formula & system & functional & remark & stable charge state at E$_F$ = VBM of β-Ga$_2$O$_3$ [e] & favoured charge state q at E$_F$ = E$_{CBM}$ of β-Ga$_2$O$_3$ [e] \\
\hline
F-decorated V_O near the interface between amorphous SiO$_2$ and the ($\bar{2}$01) face of β-Ga$_2$O$_3$ & β-Ga$_2$O$_3$, d = 1.0 Å from interface 1 & TASK & one site in one model; shallow levels aren't counted & 1 & -1 \\